Simulation summary

According to r²SCAN+rVV10, a single Mn adatom on the Al(100) surface has a shortest distance to an Al atom at the most stable adsorption site of 2.56 Å, a height above the topmost atom of the clean surface at the most stable adsorption site of 1.38 Å and an unsigned Hirshfeld spin moment of the adatom in its ground-state adsorption site of 4.14 Bohr magnetons.